First-principles data

clean Si(001)-2×1, with its top layer of As, neutral N atom on Si's site, 2.36 nm² cell; r2SCAN+rVV10; mean N–host bond length in the ninth atomic layer: 1.84 Å